Computed values

rhombohedral Zr2AsSe in No. 160
functional: r2SCAN
net transport spin polarization along the majority-spin direction: 0.00 %
lowest intraband plasma frequency over all polarization directions: 3.55 eV
ω_p (maximum over directions): 4.48 eV
bulk resistivity times mean free path, ρ_0λ: 14.0 10⁻¹⁶ Ω m²
resistivity–mean free path product along the most favorable axis: 10.4 10⁻¹⁶ Ω m²
ρ × λ (worst-case axis): 16.9 10⁻¹⁶ Ω m²

Mg2Si in Fm-3m
functional: HSE06
calculated lowest direct bandgap: 2.57 eV
expt.: smallest direct gap = 2.1 eV (fluorite, Γ15 to Γ1 transition, from optical spectra)

hcp osmium, (10-10)-oriented surface
functional: r2SCAN
specific surface energy: 3.7 J/m2

cubic Mg3HgO4 in No. 221
functional: r2SCAN+rVV10
bulk modulus: 157 GPa

spinel ZnGa2O4 in Fd-3m
functional: r2SCAN with the gap of HSE06, with independent particles
extinction coefficient k of the film at 365 nm: 0.00
film RI at 365 nm: 1.97

rhombohedral Sr2RhGe in No. 160
functional: isotropic Eliashberg theory in r2SCAN
T_c (isotropic Migdal–Eliashberg): 0.7 K

Sn3(PO4)2 in P21/c
functional: r2SCAN
mass per unit volume: 4.03 g cm⁻³
energy relative to competing phases: -18 meV atom⁻¹
cohesive energy: 5.01 eV atom⁻¹
expt.: Sn3(PO4)2 (amorphous): density = 3.823 g/cm³ (290 K)

Ca2RuIrO6 in P21/c
functional: r2SCAN
formation energy: -2.0 eV atom⁻¹

rhombohedral SbSiTe3 in No. 148
functional: first-order quasi-harmonic phonons in HSE06+D3 (with r2SCAN's k-mesh correction)
HSE06 bulk modulus (Reuss average) at 300 K: 28.4 GPa
mean atomic volume at 300 K from the HSE06 hybrid functional with lattice vibrations included: 30.10 Å³/atom
fraction of the positive contribution to thermal expansion canceled by modes with negative Grüneisen parameters at 300 K (HSE06): 1 %

Y5Cu2Te2 in Cmce
functional: r2SCAN+rVV10
ω_p,mid/ω_p,max (principal values): 0.87
flat-surface solar absorptance: 53 %
light transmittance τ_v of a layer of thickness 10 nm under daylight illumination: 54 %
plasmonic figure of merit −ε′/ε″ at 633 nm: 0.23
reflectance at 633 nm: 47 %
reflectance difference between polarizations at 633 nm: 2 points

monoclinic CuMnO3F in No. 12
functional: r2SCAN+U+rVV10
formation energy: -1.4 eV atom⁻¹

LiCrPO4 in P21/m
functional: r2SCAN+U
bulk modulus: 81 GPa

tetragonal HfSn2O4 in No. 135
functional: r2SCAN+rVV10, without spin-orbit coupling, over all directions
electron effective mass: 0.48 m_e

inverse spinel magnesium ferrite in No. 91
functional: r2SCAN with the gap of HSE06, with independent particles
extinction coefficient k of the film at 248 nm: 1.14
film RI at 248 nm: 2.15

quartz-type BPO4 in P3121, (10-10) surface
functional: r2SCAN
specific surface energy: 1.1 J/m2

rhombohedral Ac2Ga2Te in No. 166, (01-18)-oriented surface
functional: r2SCAN+D4
WF: 3.4 eV